epsilon1-Cu3Ge (Pmmn), (010) in-plane biaxial strain of +1% by DFT (PBEsol) => near-Fermi-level density of states (DOS, window half-width ≈ 0.2 eV) 0.281 states/eV per atom, strain energy per atom 1.289 meV/atom, average in-plane stress (tensile positive) 1.704 GPa
AgNaSe (P63/mmc) by PET-MAD-S 1.6 (machine-learned potential) => elastic stiffness coefficient c44 10.07 GPa, polycrystalline Poisson's ratio ν (Hill average) 0.335, vL (polycrystal) 3.144 km s⁻¹, polycrystalline shear wave velocity 1.568 km s⁻¹, elastic Debye temperature θD 185.5 K
TiSiO4 (I-4m2) by AM05 => elastic stiffness coefficient c33 294.9 GPa, elastic stiffness coefficient c44 82.08 GPa, polycrystalline Poisson's ratio ν (Hill average) 0.309, vL (polycrystal) 9.311 km s⁻¹, polycrystalline shear wave velocity 4.892 km s⁻¹, elastic Debye temperature θD 753.2 K
Pd2Fe2Cr (Fmmm) by WC (remark: doubtful) => magnetization M 0.7 μ_B/atom
Sc2TeS (R3m) by vdW-DF => average Fermi velocity 2.480 10⁵ m/s
Pt2Ti2GeSi (R3m), (0001) in-plane biaxial strain of -3% by r2SCAN meta-GGA => ε(0) 22
Al2GaIn2P5 (I-4m2), +1.5% shear, axes [110] and [001] by r2SCAN meta-GGA => strain energy per atom 0.896 meV/atom, shear stress τ 0.854 GPa
Ag3B (P6322) by DFT (PBEsol) (remark: doubtful) => electron-phonon resistivity at 300 K 81 uOhm cm
Ti5Sn (Cmmm) by r2SCAN meta-GGA => formation energy per atom -0.2 eV/atom
InZnAu4La (I-4m2), at the lattice parameters of SrAu4ZnIn by HSE06 hybrid DFT => computed electronic band gap 0.0 eV
CuNb (Pmmn) by r2SCAN meta-GGA => volume 15 Å3/atom
Zn2Rb2AsSb (P-6m2) by GAM => lowest zone-center optical phonon frequency (negative if imaginary) 35.95 cm-1